Computed values

half-Heusler LiCaAs (211) by DFT (r2SCAN) → surface energy per unit area 0.83 J m-2
CoBr2 (Pnma), (210) surface by r²SCAN+rVV10 → surface energy per unit area 0.34 J m-2
S (Pa-3), (100) surface by r²SCAN+D4 → surface energy per unit area 0.13 J m-2
Sr2Ge3O8 (C2/m), (22-1) surface by DFT (r2SCAN) → surface energy per unit area 0.69 J m-2
NbMnSi (P-62m), (20-21) surface by DFT (r2SCAN) → surface energy per unit area 2.34 J m-2
L12 Fe3Ga (111) by DFT (r2SCAN) → surface energy per unit area 1.99 J m-2
Zr6N7 (013) (Cmcm) by DFT (r2SCAN) → surface energy per unit area 1.77 J m-2
double perovskite Ca2FeOsO6 (P21/c), (10-1) surface by r²SCAN+U → surface energy per unit area 1.44 J m-2
TiVTe2 (10-10) (P63/mmc) by r²SCAN+rVV10 → surface energy per unit area 0.97 J m-2
rock-salt VH (100) (Fm-3m) by DFT (r2SCAN) → surface energy per unit area 2.00 J m-2
VCo3Pd2 (C2/m), (001) surface by DFT (r2SCAN) → surface energy per unit area 1.64 J m-2
NiPd4 (0001) (P-3m1) by DFT (r2SCAN) → surface energy per unit area 1.43 J m-2
LuTaOs4Sn2 (112) (P4/mmm) by DFT (r2SCAN) → surface energy per unit area 2.09 J m-2
Ti2MnNiSi2 (111) (Pmn21) by r²SCAN+rVV10 → surface energy per unit area 2.63 J m-2
Nb2MnB4 (015) (Immm) by DFT (r2SCAN) → surface energy per unit area 2.69 J m-2
cubic PbZrO3 (Pm-3m), (211) surface by DFT (r2SCAN) (remark: perhaps lowered by a distortion) → surface energy per unit area 0.91 J m-2